Computed values

InGaZnO4 (P2/m), Cr on Ga's site, Ga and Zn ordered in rows, charge +2, spin 1/2, about Cs symmetry, nucleus: Zn with 4 O at 1.95 to 2.02 Å, 3.31 Å from the atom with the most spin, mean of 2 alike / r²SCAN on HSE06 geometries / ⁶⁷Zn quadrupolar coupling constant CQ: -7.82 MHz / spin-up minus spin-down electron count in the atom's Voronoi cell: 0.002 electrons
MgF2 (110) surface, ligand transfer F* + Si(CH3)4 → CH3* + SiF(CH3)3, which hands CH3 to a top Mg atom (originally bonded to 5 F), 1.58 nm² slab cell / transition-state theory on r²SCAN+rVV10 (remark: this method missed its lab check on barriers) / common logarithm of the elementary-step rate constant in s⁻¹ at 150 °C, referenced to the adsorbed state: -16.5 / common logarithm of the elementary-step rate constant in s⁻¹ at 250 °C, referenced to the adsorbed state: -10.8 / common logarithm of the elementary-step rate constant in s⁻¹ at 350 °C, referenced to the adsorbed state: -6.9
beta-Si3N4, H_i-Ti_Si associate, charge +1, C1 symmetry, local vibrational mode: the 3rd highest of 4, a bend or wag of H across its bond to N / PBEsol at r²SCAN's lattice / vibrational frequency in the harmonic approximation: 1189 cm^-1
first transition state for hydrolysis of the Si-O bond of the SiO2 cluster model Si(OH)2F-OSi(OH)3 in aqueous solution, 3 further explicit waters, in pure water, associative path; at this point: Si-O forms / B3LYP-D4/C-PCM / interatomic distance r(Si-O) for the bond to the departing group: 1.622 Å / magnitude of the imaginary vibrational frequency: 156 cm^-1 / length of the forming Si–O bond: 2.248 Å / angle between the incoming and leaving groups at the reaction center: 83 °
MoBr4 adsorbed on Mo(110) / detailed balance with unit sticking on r²SCAN+rVV10//rev-vdW-DF2 (remark: the same calculation in rev-vdW-DF2 missed its lab check on binding energies; some starts fell apart, so it may be short-lived) / lg(k_des/s⁻¹) at T = 200 °C: -51.6 / lg(k_des/s⁻¹) at T = 300 °C: -39.5 / lg(k_des/s⁻¹) at T = 400 °C: -31.0
α-cristobalite SiO2(101) surface with 4.9 single silanol groups per nm², N atom (in a molecule with no bond to the surface; bonded to H, C and N; donating an H bond to O) of intact adsorbed 1,2,4-triazole, at a coverage of 0.61/nm² / r²SCAN ΔSCF on r²SCAN+rVV10 geometries (remark: not checked against measurements) / core-level N 1s binding-energy shift (relative to N bonded to H, C and N in gaseous triazole): -0.06 eV / initial-state part of the N 1s shift (relative to N bonded to H, C and N in gaseous triazole): 0.82 eV / final-state (screening) part of the N 1s shift (relative to N bonded to H, C and N in gaseous triazole): -0.88 eV
AlN(0001), with NH2 on three in four of the top Al atoms and NH3 on the rest, reaction N-H* + Ru(EtCp)(NC4H4) → N-Ru(NC4H4)* + EtCpH (Ru(EtCp)(NC4H4) = (ethylcyclopentadienyl)(pyrrolyl)ruthenium), 1.00 nm² cell / r²SCAN+rVV10 (remark: this method missed its lab check on barriers; a higher saddle may lie on the way; a lower path may exist; crowded by its periodic images; the polar slab has an unscreened field) / ETS − EIS, with the adsorbed state as initial state (IS): 2.59 eV / ETS relative to the separated reactants: 1.79 eV
gas-phase dissociation Se(NMe2)(OH) → Se(NMe2) + OH / PBE0-D3(BJ)//ωB97X-D3(BJ) (remark: not checked against measurements) / bond dissociation energy D_0: 2.48 eV
monoclinic HfO2 (P21/c), Br migration by the interstitial mechanism, path: the lowest for long-range travel within one plane, charge +1 / r2SCAN (remark: a rival form or path lies close; it may have changed its form; not checked against measurements) / migration energy at +2% biaxial strain in the (001) plane: 1.790 eV
bare CoSi2(111), ending in a Si-Co-Si trilayer, surface Co atom (bonded to 7 Si, and to S of the adsorbate; 0.3 Å below the adsorbate-free surface's top heavy atom) beside intact adsorbed MeSH, coverage 0.91 per nm² / RPBE ΔSCF on r²SCAN+rVV10 geometries (remark: its lab check passed, but had no case like this) / Co 2p3/2 CLS relative to the substrate component: -0.15 eV
shorted SrRuO3(001)/BaTiO3(001)/SrRuO3(001) MFM stack (tetragonal P4mm ferroelectric, RuO2 electrode termination), thickness 17 cation planes, terminated by BaO, in-plane biaxial strain -1%, SrRuO3 in the cubic perovskite structure strained to match the ferroelectric, abrupt junctions, single-domain state / r²SCAN+rVV10 (remark: not checked against measurements) / lower principal misfit strain in the electrode fitted to the film (+ tensile, − compressive): 0.2 % / principal strain ε_max of the electrode constrained to the film lattice (negative if compressive): 0.2 %
InGaZnO4 (space group R3m) with 6.25% Be substitution on the Zn sublattice (7.7×10²⁰ cm⁻³), Ga and Zn ordered into separate layers, periodic impurities in the neutral charge state, lattice vectors from r2SCAN before doping, SOC off / LAK on r²SCAN geometries (remark: not checked against measurements) / electron–dopant scattering potential (rms matrix element × cell volume) for states 0.60 Å⁻¹ apart and 1.09 eV from the band edge: 20 eV Å³